Within r²SCAN, an In atom (bonded to 5 O; 2.54 Å from the defect) at interstitial H (charge -1; as a hydroxyl; nearest metals Zn at 2.3 Å, In at 2.5 Å, In at 2.6 Å, In at 3.0 Å and Ga at 3.5 Å) in amorphous InGaZnO₄ with a low mass density of 5.53 g cm⁻³ (remark: not checked against measurements; a learned potential made the glass; metals trap two of the electrons, and in HSE06 such forms are almost never as stable as charge +1; includes a lasting rearrangement of the glass; without the cell's charged background, about 0.2 eV higher per unit of positive charge; with the core hole its sign may differ) is found to have an initial-state In 1s binding energy relative to the average for indium in the defect-free film of -0.12 eV and an In 1s binding energy shift in the initial-state approximation, relative to the same atom without the defect of -0.51 eV.